{"formula": "Mo(110), with half a layer of O in threefold hollows (2×1)", "case": "band of the rock of CH3 bonded to Si (mixed with the antisymmetric Si-C stretch of CH3 bonded to Si; the 2nd highest in wavenumber of 3 such; 2 modes per cell) at the reacting site after the step SiMe3(NMe2) → SiMe3* + NMe2*, 1.1 nm² cell", "xc": "r²SCAN+rVV10", "remark": "such values missed their lab check in r2SCAN+rVV10; the product may have lower forms", "intensity-weighted band center in the harmonic approximation [cm^-1]": 758, "ν̃_harm with H replaced by ²H [cm^-1]": 622}
{"formula": "HfZrO4", "sg": "Pc", "case": "La on Zr's site next to Ta on Hf's site, polar orthorhombic phase, Hf and Zr in alternate (001) planes, charge -1, spin 1/2, about C1 symmetry, nucleus: Ta with 7 O at 1.93 to 2.30 Å, part of the defect and with the most spin", "xc": "DD-PBE0 on HSE06 geometries", "remark": "transition-metal guests' couplings missed their lab check; much of the isotropic part may be the PAW potential's error; the PAW potential made test molecules' isotropic parts too large; the orbital term is left out, and may be large; the isotropic part lacks core polarization", "isotropic hyperfine interaction parameter for tantalum-181 [MHz]": -533}